Within r2SCAN+rVV10, Fe single atom + V_Se(top) in free-standing 1T-HfSe<sub>2</sub> monolayer (TS for passing through the sheet) (remark: the spin state depends on the k-mesh) is found to have a Hirshfeld spin population of Fe, N↑ − N↓ of 2.56 Bohr magnetons and a net magnetic moment (spin) of 4 Bohr magnetons.